First-principles data

formula	functional	shear modulus G [GPa]	Young's modulus E [GPa]	Poisson's ratio ν	density ρ [g/cm³]	bulk modulus B [GPa]	universal anisotropic index
apatite-type NaSr₃Gd(PO₄)₃F	r2SCAN	40.4	104	0.29	4.40	81.7	0.40